Computed values

With DFT (r2SCAN), we obtain for Ag₂GeSiTe₄ [Fmm2] a formation energy of -0.04 eV atom⁻¹.
Calculations on Zr₂B [R-3m] with DFT-LDA yield a formation energy of -0.51 eV atom⁻¹.
Calculations on AgCaCoH₆ [F-43m] with LAK yield a formation energy of -0.27 eV atom⁻¹.
Calculations on SrIBr [Pnma] with rev-vdW-DF2 (remark: doubtful: it includes the strain energy of another functional's geometry) yield a formation energy of -2.24 eV atom⁻¹.
With PET-OMat-S (machine-learned potential), we obtain for Ti₂SiSn [I-4m2] a formation energy of -0.35 eV atom⁻¹.
With vdW-DF2, we obtain for Zr₃PdZn₂ [P4mm] a formation energy of -0.35 eV atom⁻¹.
With r²SCAN+rVV10, we obtain for SrInSnH [P3m1] (remark: doubtful: it includes the strain energy of another functional's geometry) a formation energy of -0.51 eV atom⁻¹.
Calculations on α-BiB₃O₆ with DFT (PBEsol) yield a formation energy of -2.23 eV atom⁻¹.
Calculations on SrAg₂S₂ [P-3m1] with WC yield a formation energy of -1.00 eV atom⁻¹.
Calculations on Ta₂WSiC₄ [P3m1] with hybrid DFT (HSE06) yield a formation energy of 0.17 eV atom⁻¹.
With DFT (r2SCAN), we obtain for CaCu₂InS₄ [I-42m] a formation energy of -0.91 eV atom⁻¹.
With DFT (PBEsol), we obtain for AlCo2Ni [P4/mmm] a formation energy of -0.26 eV atom⁻¹.
With hybrid DFT (HSE06), we obtain for Ga₅N₂As₃ [R3m] a formation energy of -0.12 eV atom⁻¹.
Calculations on InAl3Sb3As [P3m1] with DFT-LDA (remark: doubtful: it includes the strain energy of another functional's geometry) yield a formation energy of -0.15 eV atom⁻¹.
Calculations on TiNi₄Ga [F-43m] with DFT (r2SCAN) yield a formation energy of -0.32 eV atom⁻¹.
Calculations on CAsO₃ [R-3m] with r²SCAN+D3(BJ) yield a formation energy of -0.94 eV atom⁻¹.